DFT results

Calculations on the Mg2IrO4 (101) surface [No. 74] with r2SCAN yield an E_vac − E_VBM of 3.1 eV.
Calculations on BN [No. 187] with r2SCAN yield a bulk modulus B_0 of 130 GPa. As measured, BN (zincblende, F-43m) has a bulk modulus of 382 GPa (angle-dispersive XRD).